{"compound": "VW₃", "space_group": "No. 71", "method": "rSCAN", "remark": "doubtful: it includes the strain energy of another functional's geometry", "formation energy [eV/atom]": -0.09}
{"compound": "Au₂Ti", "space_group": "No. 63", "method": "PBEsol+DMFT", "largest lasting moment of a d shell in the paramagnet [μB]": 0.473, "largest instantaneous moment of a d shell [μB]": 1.703, "mass enhancement of the quasiparticles": 1.376}
{"compound": "ZrCd₆", "space_group": "No. 225", "method": "HSE06", "calculated band gap [eV]": 0.00}
{"compound": "Au₂Al", "space_group": "No. 62", "experimental value": "Au2Al (γ): formation enthalpy -104.7 kJ/mol", "method": "PET-OMat-S (machine-learned potential)", "formation energy [eV/atom]": -0.34}